DFT results

AsGaIn≡As• defect near the interface of Al2O3 on As-ended In0.5Ga0.5As(001), 1.3 Å into the In0.5Ga0.5As from interface 1, the upper As-terminated (001) face of In0.5Ga0.5As against Al2O3, total charge 0, reaction: As-H + HF → As-F + H2 | RPBE (remark: one path at one site in one model; an end point may not be fully relaxed; not checked against measurements) | final-state energy relative to the isolated neutral passivated site and gas-phase HF 0.55 eV | asymptotic reaction energy (separated reactants to separated products) -0.09 eV